HSE predicts that ScAgSe2 (space group P-3m1) has a calculated band gap of 1.54 eV.
GGA-PBEsol gives Ir7SbSi10 (space group Cm) (close pair) (remark: doubtful: the cells may differ in a second way, such as a distortion that only some of them made, so their differences needn't come from the stated change) a density of states within about 0.4 eV of the Fermi energy of 0.294 states/eV per atom.
PET-OMat-S (machine-learned potential) gives As substituting for Se (next to 1 Cu, 2 Mn and 1 Rh) in CuMnRhSe4 (space group Imma) (1 in 16) (remark: not the ground state) an energy of substitution of 0.73 eV.
HSE gives the (110) Au2Cu3 surface (space group Immm) (8.6 Å film) an E_vac − EF of 4.82 eV.